cristobalite-type boron phosphate | a fit to the RPA's screening (on r2SCAN's bands) | reciprocal screening length: 1.47 Å⁻¹
ZnNiFeGaO5 (P3m1) | r2SCAN+U | mass density: 5.74 g/cc | energy above the convex hull of competing phases: 155 meV/atom
Mn2Te3 (P-31c), (11-20) surface | DFT (r2SCAN) | surface formation energy: 0.37 J m-2
Ca2HfCrC2N2 (P6_3/mmc), u: 5.5, j: 0.64, double counting: fixed, bands: r2scan, kelvin: 600 | r2SCAN+DMFT at 600 K with U = 5.5 eV, J = 0.64 eV and a fixed double counting, paramagnetic | PM-state E_gap (DMFT): 0.0 eV | maximum persistent local moment μ_loc (one Cartesian component, paramagnetic DMFT): 0.61 Bohr magnetons | largest DMFT instantaneous on-site magnetic moment (z component): 1.94 Bohr magnetons
brezinaite (Cr3S4) | DFT (r2SCAN) | largest atomic magnetic moment: 3.19 Bohr magnetons | magnetic polarization J: 0.00 T | magnitude of the spin polarization at the Fermi level: 0.00 % | lowest energy among non-FM spin configurations, referenced to FM: -11 meV per magnetic atom; vs experiment: ordered moment = 2.3 μB (monoclinic, for Cr, neutron diffraction)
Ba3MoTc2O9 (P63/mmc), double counting: following, bands: r2scan, kelvin: 600 | r2SCAN+DMFT at 600 K | proportion of states on the magnetic ions at the poorer edge of the DMFT band gap, defined as 0 if the gap is absent or set by a broad band: 0.00 %
Ti2TaCN2 (Immm) | DFT (r2SCAN) | net spin moment: 0.00 μB per atom
Al5C3N (P6_3mc) | DFT (r2SCAN) | bulk elastic modulus: 176 GPa
AlGe3MoN5 (P1) | DFT (r2SCAN) | net spin moment: 0.00 μB per atom
LiNbO3-type FeScO3 (R3c) | DFT (r2SCAN) | shear elastic modulus: 82 GPa | Young's modulus E: 214 GPa
Mn3Fe9O16 (P2) | hybrid DFT (HSE06) | theoretical E_gap: 1.38 eV
silica (I-42d) | DFT (r2SCAN) | theoretical E_gap: 6.58 eV; vs experiment: SiO2 (phase not stated): band gap = 9.0 eV (indirect)